Computed values

Cu_5 cluster on the clean ZrN(100) surface, most stable configuration found, no reaction with the surface / r²SCAN+rVV10 (remark: this method missed its lab check) / binding energy per atom relative to isolated adatoms (positive = bound) 0.78 eV / E_f/atom, referenced to the bulk metal 0.88 eV / E_b = (E_slab + n E_atom − E_cluster/slab)/n 3.26 eV / E_frag (3 + 2 atoms, fragments adsorbed) 1.71 eV
tetragonal-phase HfO2 with space group P42/nmc, 0% biaxial strain relative to the polar phase's (011) plane, lowest-energy orientation for this phase / r²SCAN+rVV10 / mean BEC of Hf 5.26 e / mean BEC of O -2.63 e
ThCr2Si2-type Ni2BaAs2, r²SCAN geometry / HSE06 + Boltzmann transport with a constant mean free path (remark: the same calculation in r2SCAN missed its lab check; so anisotropic that a polycrystal's value can lie far from the mean) / apparent carrier conc. n_Hall at 295 K (from magnitude of avg. R_H) 18.3 ×10²² cm⁻³ / μ_H(295 K) per nm of mean free path 0.276 cm²/Vs
isolated Cl atom on a suspended pristine bilayer of hexagonal SiO2 / RPBE-D3(0) on r²SCAN+rVV10 geometries (remark: barely checked against measurements) / E_b (most stable site, vs. free atom, positive when bound) 0.19 eV / energy relative to ½ Cl2 (at its deepest site) 1.11 eV